Simulation summary

LDA run on HfO2 in P-3m1, sheet, 3 layers finished: cleavage energy = 0.11 J/m²
GGA-PBE run on Nb2AsP in Imm2, (010) surface, 5.1 Å film (remark: doubtful: it includes the strain energy of another functional's geometry) finished: surface energy γ = 2.47 J/m²